Computed values

amorphous InGaZnO4, Zn atom (with a share of the trapped electrons; neighbours O at 1.89 and 2.01 Å; nearest metal Ga at 2.48 Å; 1.63 Å from the defect) at an O vacancy (charge 0; the missing O was bonded to 1 Ga and 2 Zn; nearest metals Zn at 1.6 Å, Ga at 1.7 Å, Zn at 1.8 Å, Zn at 2.7 Å and Zn at 3.3 Å)
functional: r²SCAN ΔSCF
remark: not checked against measurements; a learned potential made the glass
core-level Zn 2p binding-energy shift (relative to its element's mean in the defect-free film): 0.66 eV